DFT results

LiBaBi(10-10) surface (space group P-62m), 21.8 Å thick film; PBE; surface energy σ 0.52 J m⁻²
Ge₅Si (space group Cm), biaxial ε_∥ = +1.5% in (11-20) ∥ {110}_cubic; HSE06 (remark: doubtful: the step to a band edge, which was taken from another method's bands, may not hold here); theoretical largest E_g near the Fermi energy 0.350 eV; theoretical E_gap (HOMO-LUMO) 0.350 eV
hexagonal WO₃(11-20) surface (space group P6/mmm), 8.7 Å thick film; MACE-MPA-0 (machine-learned potential); surface energy σ 1.38 J m⁻²
HfZrTiGeO₈ (space group I-4), neutral H at an interstitial site (Hᵢ), 24-site supercell, all Δμ = 0 relative to the elemental phases; PBEsol; E_f 1.91 eV
CaMgNi₄ (space group F-43m), Au incorporated on the Ni sublattice (Au_Ni), 1 of 16 replaced; PBEsol; lattice parameter a 6.969 Å; average of the 6 shortest interatomic distances from the doping site 2.556 Å; ΔV_atom/V_atom 2.648 %
Sn₃Ge₈C (space group Pm), neutral Sn-site vacancy (V_Sn) (next to 2 Ge and 2 Sn), 24-site supercell; LDA; mean radial displacement of the defect's first coordination shell (positive outward) -0.600 Å; largest atomic shift in the host crystal 2.089 Å
BiFe₂AlO₆ (space group R3), Sn incorporated on the Fe sublattice (Sn_Fe) (site 1 of 2), 1 of 8 replaced; optB88-vdW (remark: doubtful: it includes the strain energy of another functional's geometry); substitutional energy 0.49 eV
W₃Mo₄(110) surface (space group C2/m), 4.3 Å thick film; optB88-vdW; electronic DOS in a window of about ±0.2 eV centered on the Fermi energy 1.095 states/eV per atom
O1-NiO₂ (space group P-3m1), nanosheet, 1L; HSEsol; theoretical bandgap energy 2.85 eV
spinel MgGa₂O₄ (space group Fd-3m); PBEsol; density 5.168 g/cm3; mean nearest-neighbour distance 1.981 Å; lattice parameter a 8.365 Å; average nearest-neighbor distance around Mg (CN = 4) 1.972 Å [experiment: density 5.298 g/cm³ (spinel, X-ray density), a = 8.3 Å (H1_1 (spinel type), diffraction)]
ordered Ge₀.₇₅Si₀.₂₅ (space group P-6m2), neutral Ge-site vacancy (V_Ge) (site 2 of 3), 32-site supercell; r2SCAN; theoretical E_gap (HOMO-LUMO) 0.000 eV
PtGa₄ (space group Ccce); PBEsol; V/N 17.5 Å³ per atom